DFT results

Co2ZnSi (space group Cmmm, No. 65)
functional: HSE12
average DOS within approximately ±0.4 eV of the Fermi level: 0.289 states/eV per atom